AlInCaF6 [P312, trigonal]
functional: DFT (r2SCAN)
remark: signs depend on the cell's orientation
r22^ion: 0.16 pm/V
r41^ion: 0.33 pm/V

AlMg2CuSe4 [I-42m, tetragonal]
functional: DFT (r2SCAN)
remark: signs depend on the cell's orientation
r63^ion: 0.34 pm/V
r41^ion: 0.05 pm/V

chalcopyrite AlGaN2
functional: DFT (r2SCAN)
remark: signs depend on the cell's orientation
r63^ion: 0.70 pm/V
r41^ion: 0.68 pm/V

Be3ZnSe4 [P-43m, cubic]
functional: DFT (r2SCAN)
remark: signs depend on the cell's orientation
r41^ion: 0.47 pm/V